DFT results

## Ge3Si3N8 (Pm), Al substituting for Ge (site 2 of 3), 1 in 6
PBE+D3(BJ) results
theoretical largest spacing between adjacent energy levels near the Fermi level: 3.101 eV
theoretical HOMO-LUMO energy gap ΔEHL: 0.000 eV

## TaNbO5 (tantalum niobium oxide) (P21/m), (010) face, 9.6 Å thick layer
r²SCAN+D3(BJ)-ATM results
theoretical lowest direct bandgap: 2.617 eV

## KYS2 (R-3m), (11-20) surface, 6.1 Å film
r2SCAN results
E_surf: 0.85 J/m^2

## PbTi3O8 (lead titanium oxide) (Cmmm), In substituting for Pb, 1 of 4 replaced
PBEsol results
unit cell dimension a: 6.610 Å
unit-cell parameter b: 6.632 Å
c-axis lattice parameter: 6.115 Å
average distance from the dopant site to its 6 nearest neighbors: 2.143 Å
relative change in volume per atom: -0.400 %